Computed values

ordered Sn<sub>0.25</sub>Ge<sub>0.25</sub>Si<sub>0.5</sub>O<sub>2</sub> in No. 6 by PBEsol => lattice constant a 4.362 Å, lattice constant b 2.870 Å, lattice constant c 8.893 Å
alpha-N<sub>4</sub>Si<sub>3</sub> in No. 159, carbon at the nitrogen position (CN) (site 1 of 4), on 1 of 16 sublattice sites by revPBE => net spin moment of the cell 1 μB, largest spin moment on one atom 0.232 μB
CuPt-ordered Ga2PAs in R3m, neutral P-on-Ga antisite (next to 1 As and 3 P), 28-atom cell, from the pure elements by MACE-MPA-0 (machine-learned potential) => defect formation energy 2.11 eV
BiSb<sub>5</sub>Se<sub>3</sub>Te<sub>6</sub> in No. 1, neutral selenium on the antimony site (SeSb) (site 1 of 5), pure-element reservoirs, 30-atom supercell by PET-OMat-S+D3(BJ) (machine-learned potential) => defect formation energy 0.91 eV
B20 GeMn(001) surface, 9.4 Å thick film by PBEsol => work function 4.44 eV
ordered Ba<sub>0.5</sub>Sr<sub>0.5</sub>TiO<sub>3</sub> in No. 225 by r2SCAN => volume 12.3 Å³/atom
Co<sub>2</sub>Li in No. 194, nickel at the cobalt position (NiCo) (site 1 of 2), 12.5% Ni-doped by PBEsol => density of states within about 0.4 eV of the Fermi level 1.011 states/eV per atom, spin polarisation near the Fermi level -54.97 %, net spin moment of the cell 10.7 μB, largest spin moment on one atom 1.666 μB
ordered Mg<sub>0.5</sub>Zn<sub>0.5</sub>Se in No. 160 by HSE06 => calculated band gap 2.81 eV